Calculated properties

Q: What does PBEsol give for GaZnTiHf (I4̄m2)?
A: The formation enthalpy is -0.36 eV/atom.

Q: What does PET-OMAD-S+D3(BJ) (machine-learned potential) give for Ba4MgTe5 (R-3m)?
A: The formation enthalpy is -1.53 eV/atom.

Q: What does r2SCAN+D3(BJ) give for SrRbCsTe₂O₈ (R3m)?
A: The formation enthalpy is -1.70 eV/atom.

Task: estimate the r2SCAN result for GaZrSc₂N (P4/mmm).
Answer: formation enthalpy -1.21 eV/atom

Q: What does LDA give for Nb₃Te₂ (I4/mmm) (remark: doubtful: it includes the strain energy of another functional's geometry)?
A: The formation enthalpy is -0.34 eV/atom.

Task: estimate the BEEF-vdW result for Ti2NbB2 (P4/mbm).
Answer: formation enthalpy -0.56 eV/atom

Q: What does LDA give for GaCdAsSe (R3m)?
A: The formation enthalpy is -0.39 eV/atom.

Task: estimate the PBEsol result for SnTiCu (P6₃mc).
Answer: formation enthalpy -0.29 eV/atom

Q: What does r2SCAN+D3(BJ)-ATM give for ZnCa₂O₂Br₂ (C2/m)?
A: The formation enthalpy is -2.48 eV/atom.

Task: estimate the LDA result for AlGaN₂ (C2/m).
Answer: formation enthalpy -1.02 eV/atom

Task: estimate the r2SCAN result for ZnCu₂Ti₃ (P4/mmm).
Answer: formation enthalpy -0.14 eV/atom

Q: What does PET-MAD-S 1.6 (machine-learned potential) give for Rh₄TiMg₃ (R3̄m)?
A: The formation enthalpy is -0.71 eV/atom.

Q: What does PBEsol give for NaGeP (R3m)?
A: The formation enthalpy is -0.29 eV/atom.

Q: What does WC give for half-Heusler IrHfAs (F4̄3m)?
A: The formation enthalpy is -0.88 eV/atom.

Q: What does HSE06 give for ThCr2Si2-type Ru₂BaAs₂ (remark: doubtful: it includes the strain energy of another functional's geometry)?
A: The formation enthalpy is -0.86 eV/atom.

Q: What does rVV10 give for Ga₂MgSc₃ (P4/mmm) (remark: doubtful: it includes the strain energy of another functional's geometry)?
A: The formation enthalpy is -0.40 eV/atom.